Computed values

Task: estimate the DFT-r2SCAN result for a Zn atom (bonded to 4 O at 1.94 to 2.07 Å) in amorphous InGaZnO4 (pristine, quenched model 8) (remark: such values missed their lab check; a learned potential made the glass).
Answer: quadrupole coupling C_Q of ⁶⁷Zn 24.6 MHz and field-gradient asymmetry η 0.21